- ScNi6Si6 [P6/mmm]: DFT (PBE) average volume per atom 12.3 Å³/atom
- RbKNb2O6 [P4/mmm, no. 123], uniaxial strain ∥ [001]: -0.8%: r2SCAN meta-GGA average volume per atom 12.9 Å³/atom